Simulation summary

Br₆CdGeTl₂ (R3, No. 146) by r2SCAN+rVV10 → centre of gravity of the occupied Ge 4s states with respect to the top of the valence band -6.20 eV, 4p orbital population per Ge atom (occupied states) 1.6, 4p orbital population per Br atom (occupied states) 5.4, centre of gravity of the occupied Br 4p states with respect to the top of the valence band -2.18 eV